Calculated properties

| Crystal | Case | Theory | Remark | Result |
|---|---|---|---|---|
| the reaction CH2CCHC* → CHCCHC* + H* on Ru(10-15) | - | RPBE//rev-vdW-DF2 | - | activation energy (E_a) relative to the adsorbed reactant state 0.99 eV |
| splitting of CH₃OH* into CH₃* and OH* on the (110) face of molybdenum with preadsorbed bromine at 6.2 × 10¹⁴ cm⁻² | 1.12 nm² surface supercell | optB88-vdW//rev-vdW-DF2 | the same calculation in rev-vdW-DF2 missed its lab check on clean surfaces' barriers; a structure isn't fully relaxed | activation energy (E_a) relative to the adsorbed reactant state 1.39 eV; E_a,rev (from separately adsorbed products) 2.73 eV; E_TS relative to the gas-phase reactant 0.49 eV; transition-state energy relative to that on the clean surface, both referenced to the gas phase 0.34 eV |